PBEsol run on chromium nickel phosphide CrNi5P in P4/mmm, No. 123 finished: volumetric mass density = 8.026 g/cm³, ⟨d_NN⟩ = 2.295 Å, a-axis length = 3.560 Å, unit cell dimension c = 6.147 Å, d_avg (Ni site to first-shell neighbours) = 2.389 Å
r2SCAN run on MgB2GeO6 in R-3, No. 148, pressure: 2 GPa finished: median optical excitation energy = 12.92 eV
PBEsol run on CaSnC2O6 in R-3, No. 148, +1.5% (0001) biaxial strain finished: calculated lowest direct band-gap energy E_dir = 3.631 eV
v2-sregTM run on intermetallic ScRhIn5 in P4/mmm, No. 123, uniaxial ε_[100] = +1%, ε_⊥ = 0 finished: DOS near E_F (about ±0.2 eV) = 0.331 states/eV per atom